| formula | space group | system | functional | remark | result |
|---|---|---|---|---|---|
| tetragonal HfO2 in P42/nmc with Ce on 12.5% of cation sites, dopants filling adjacent cation planes in sequence, normal to b of the polar phase | - | variable-cell relaxation to zero stress, Hf28Ce4O64 supercell | r2SCAN+rVV10 | - | shortest lattice parameter of the pseudocubic cell 5.097 Å; pseudocubic lattice parameter bpc, with apc ≤ bpc ≤ cpc 5.102 Å; largest of the three pseudocubic cell lengths 5.209 Å |
| S adsorbed on clean Ni(100), coverage 8.3 nm⁻² | - | 0.96 nm² slab cell | r2SCAN+rVV10 | from a provisional projection | mean ICOHP of the intact Ni–Ni back bonds before modification, for surface Ni bonded to 2 S of the added atoms -1.15 eV; mean ICOHP per intact Ni–Ni back bond in the modified surface, surface Ni carrying 2 added S -0.93 eV |
| Ta2AlC MAX phase | P63/mmc | r2SCAN structure | PBEsol + Boltzmann transport with a constant mean free path | not checked against measurements | orbital MR (B ⊥ I, Bλ = 100 T nm, three-axis average) 0.74 %; orbital MR (B ⊥ I, Bλ = 1000 T nm, three-axis average) 29 %; longitudinal orbital MR (three-axis average, field × mean free path = 100 T nm) 0.42 %; longitudinal orbital MR (three-axis average, field × mean free path = 1000 T nm) 12 % |
| SiClN(C(CH3)(NCH3))(CH3)* → SiN(C(CH3)(NCH3))(CH3)* + Cl* on the Si-terminated IrSi(011) surface (b < a < c) | - | - | harmonic transition-state theory on RPBE//rev-vdW-DF2 | the saddle has no imaginary mode on a rigid slab | log10(kf/s⁻¹) at 200 °C 6.8; log10(kf/s⁻¹) at 300 °C 7.7; log10(kf/s⁻¹) at 400 °C 8.4; common logarithm of the rate constant of the back reaction in s⁻¹ per site, at 300 °C and unit coverages 4.3 |
| Al(C2H5)F2 adsorbed on Al/Ir-terminated IrAl(110) | - | - | RPBE//rev-vdW-DF2 | the same calculation in rev-vdW-DF2 missed its lab check | adsorption energy, with more negative values meaning stronger binding -1.27 eV; reaction energy to form it from solid aluminum and gaseous CH4, HF and H2 -2.21 eV |
| gas-phase reaction [AlH2(NEt2)]2 → 2 AlH2(NEt2) | - | - | a collision-limit estimate on PBE0-D3(BJ) | not checked against measurements | upper bound on log10(k∞/s⁻¹) at 200 °C -5.5; upper bound on log10(k∞/s⁻¹) at 300 °C -1.0; upper bound on log10(k∞/s⁻¹) at 400 °C 2.2 |
| α-cristobalite SiO2(101) with 4.9 single silanols per nm² | - | C atom (in C2H6GaO; bonded to 3 H and C) of the adsorbed product of the step O-GaEt2* + H2O → O-GaEt(OH)* + C2H6 (earlier: GaEt3 binds at O-H and loses Et as C2H6), coverage 0.61 per nm² | r2SCAN ΔSCF on r2SCAN+rVV10 geometries | not checked against measurements; the product may have lower forms | C 1s core-level shift (CLS) referenced to the C atom with 3 H and one C as neighbors in an isolated GaEt3 molecule -0.08 eV; initial-state part of the C 1s shift (relative to C bonded to 3 H and C in gaseous GaEt3) 0.51 eV; final-state (screening) part of the C 1s shift (relative to C bonded to 3 H and C in gaseous GaEt3) -0.59 eV |
| phosphorus-doped oxide (PSG) with 1 P per 8 Si (Si32P4O74 cell) | - | one NH3 molecule, most stable site in a single supercell, center 2.25 Å from the nearest unperturbed host atom, shortest guest–host distance d(N–Si) = 1.98 Å, static | r2SCAN+rVV10 | the glass is a bond-switching model | 7th highest harmonic eigenfrequency of the guest with the glass immobilised 800 cm^-1; 8th highest harmonic eigenfrequency of the guest with the glass immobilised 760 cm^-1; 9th highest harmonic eigenfrequency of the guest with the glass immobilised 410 cm^-1; 10th highest harmonic eigenfrequency of the guest with the glass immobilised 340 cm^-1; 11th highest harmonic eigenfrequency of the guest with the glass immobilised 260 cm^-1; 12th highest harmonic eigenfrequency of the guest with the glass immobilised 240 cm^-1 |
| InGaZnO4 with an amorphous structure | - | Zn atom (bonded to 4 O; to 5 O without the defect; 2.50 Å from the defect) at an O vacancy (charge 0; the missing O was bonded to 1 In, 1 Ga and 2 Zn; nearest metals Ga at 1.8 Å, In at 2.3 Å, Zn at 2.5 Å, Zn at 2.5 Å and Zn at 3.2 Å) | HSE06 on r2SCAN geometries | such values missed their lab check; a learned potential made the glass | C_Q(⁶⁷Zn) 26.7 MHz |
| the reaction HCl* → Cl* + H* on Si-terminated tetragonal MoSi2(112) precovered with 3.2 Cl per nm² | - | 1.24 nm² cell | rev-vdW-DF2 | - | TS Cl···H distance (bond cleavage) 1.48 Å; transition-state imaginary-mode wavenumber with immobile slab atoms, sign dropped 723 cm^-1; total net Bader charge of the adsorbed species in the TS geometry -0.19 e; ZPE correction to the forward barrier -0.11 eV |
| GaPd2Y | Pnma, No. 62 | DFT structure at the r2SCAN level, a axis longest and c shortest | PBEsol + Boltzmann transport with a constant mean free path | the same calculation in r2SCAN missed its lab check | 295 K ordinary Hall coeff. (low field, B along a, − for electrons, + for holes) 1.75 ×10⁻¹⁰ m³/C; weak-field ordinary Hall coefficient at 295 K with the magnetic field along the b axis 3.03 ×10⁻¹⁰ m³/C; weak-field ordinary Hall constant at 295 K for a c-axis field (positive if hole-like) 3.22 ×10⁻¹⁰ m³/C; ordinary Hall coefficient R0 in the weak-field limit at 295 K, averaged over directions (negative for electron-like carriers) 2.67 ×10⁻¹⁰ m³/C |
| an isolated pair of neutral As and I atoms | - | lowest electronic state found, head-on collision, by centre-of-mass energy | scalar-relativistic LDA | not checked against measurements | minimum internuclear distance at a collision energy of 1000 eV 0.667 Å; minimum internuclear distance at a collision energy of 3000 eV 0.4712 Å |